{"compound": "CuAsTe3", "space_group": "Cmc21", "method": "optB86b-vdW", "remark": "doubtful: it includes the strain energy of another functional's geometry", "energy of formation [eV/atom]": 0.05}
{"compound": "orthorhombic vanadium hafnium tantalum silicide VHf₂TaSi₄", "space_group": "#47", "system": "pressure: 12 GPa", "method": "PBEsol", "volume [Å³/atom]": 14.5}
{"compound": "tetragonal Sr₅Ge₃O₈", "space_group": "#107", "method": "LDA", "mean electron mass [m_e]": 0.40}
{"compound": "hexagonal titanium platinum silicide TiPtSi", "space_group": "#186", "method": "PET-OMat-S (machine-learned potential)", "remark": "without LO-TO splitting", "top optical phonon [cm-1]": 331}
{"compound": "monoclinic CuBSSe", "space_group": "#9", "method": "HSE06", "shortest distance from Se to its first shell of neighbours [Å]": 2.075, "longest distance from Se to its first shell of neighbours [Å]": 2.081}
{"compound": "tetragonal titanium ruthenium germanide Ti₂RuGe₂", "space_group": "#127", "method": "PET-OMat-S (machine-learned potential)", "lowest optical phonon at the zone centre (negative if imaginary) [cm⁻¹]": -27.33}
{"compound": "Ba2Ag2Pd2Sb3", "space_group": "I-4m2", "method": "r²SCAN", "density [g/cm³]": 7.193, "mean distance to the nearest neighbour [Å]": 2.920, "lattice constant a [Å]": 4.703, "lattice constant c [Å]": 22.30, "mean distance from the Ag site to its 3 nearest neighbours [Å]": 2.720}
{"compound": "rhombohedral Al₃SbO₇", "space_group": "#160", "system": "constrained to the Al₃PO₇ lattice", "method": "MACE-MPA-0 (machine-learned potential)", "elastic constant C44 [GPa]": 94.33, "Poisson's ratio (Hill average)": 0.342, "longitudinal speed of sound in a polycrystal [km/s]": 7.383, "transverse speed of sound in a polycrystal [km/s]": 3.617, "elastic Debye temperature [K]": 553.4}
{"compound": "trigonal disodium hexafluoroiridate", "space_group": "#162", "system": "(0001) biaxial strain, ε = +0.5%", "method": "r²SCAN", "computed band gap [eV]": 0.45}
{"compound": "triclinic C₂₂H₁₂Se₄", "space_group": "#2", "system": "constrained to the C₂₂H₁₂S₄ lattice", "method": "LDA", "computed band gap [eV]": 1.35}
{"compound": "IrCu5", "space_group": "R32", "method": "OFR2", "volume [Å³/atom]": 12.0}
{"compound": "Nb2Pt", "space_group": "I4/mcm", "method": "WC", "reflectance at 589 nm [%]": 59.79, "refractive index at 589 nm": 3.537, "extinction coefficient at 589 nm": 3.821, "refractive index at 193 nm": 1.465, "extinction coefficient at 193 nm": 2.113}
{"compound": "post-perovskite magnesium metagermanate", "method": "SCAN+rVV10", "mean electron mass [m_e]": 0.31}
{"compound": "orthorhombic Ni₂Ge₃Si", "space_group": "#39", "method": "MACE-MPA-0 (machine-learned potential)", "energy of formation [eV/atom]": -0.19}
{"compound": "tetragonal NiPt₅Cu₄ intermetallic", "space_group": "#123", "method": "r²SCAN", "net moment [μB/atom]": 0.17}
{"compound": "tetragonal Pb₄MgS₃Se₂", "space_group": "#107", "system": "+4.5% shear deformation between [100] and [001]", "method": "PBEsol", "energy relative to the unstrained cell [meV/atom]": 1.702, "shear stress [GPa]": 0.453}